First-principles data

1. N2 adsorbed on Ru(0001) precovered with 1.3 dmpd per nm², 1.59 nm² cell, dmpd: 2,4-dimethylpentadienyl: r2SCAN+rVV10//rev-vdW-DF2 (remark: the same calculation in rev-vdW-DF2 missed its lab check on clean surfaces) ΔE_ads (negative for stable adsorption) -0.85 eV